Computed values

PBEsol run on LaAgSeTe (R-3m) finished: CBM effective mass = 0.36 m_0
r2SCAN run on CoAgCu3 (R3m), neutral Co vacancy, supercell size: 35 atoms, reference: pure elements finished: formation energy E_f = 1.45 eV
LDA run on Ca2MgCu4Si3 (C222), La substituting for Ca, 1 in 6 (remark: doubtful: it includes the strain energy of another functional's geometry) finished: ΔE_sub = -0.66 eV
r2SCAN run on Sc5Co2Ag (Fmmm), neutral Ag vacancy, 32-atom cell finished: mean density of states in a window of roughly ±0.4 eV centred on E_F = 0.958 states/eV per atom
SG4 run on CoPdGe2Si2 (R3m), (11-20) slab, 4.0 Å thick film finished: vacuum work function = 4.45 eV
PBEsol run on Zr3Te2Se (Cmcm) finished: K_0 = 111 GPa
HISS run on RbNa2Bi (Pmmn), (100) slab, 10.9 Å thick film finished: computed E_gap = 0.64 eV
HSE06 run on CmAs (Fm-3m), (001) slab, 11.6 Å thick film finished: computed E_gap = 0.00 eV
HSE06+D3(BJ) run on Hf2Sn2S5Se3 (P3m1), Cl on the S site (site 4 of 5), 1 of 15 replaced finished: computed HOMO-LUMO energy gap ΔE_HL = 0.000 eV
PBEsol run on ScSe (P63/mmc), (11-20) slab, 7.5 Å thick film finished: vacuum work function = 3.31 eV
r2SCAN run on Sc2TiRu3Si3 (Amm2), (010) slab, 5.8 Å thick film finished: vacuum work function = 3.86 eV
PET-MAD-S 1.6 (machine-learned potential) run on LaRu2GeSi (I4mm) (remark: without LO-TO splitting) finished: top zone-centre optical mode = 342 cm-1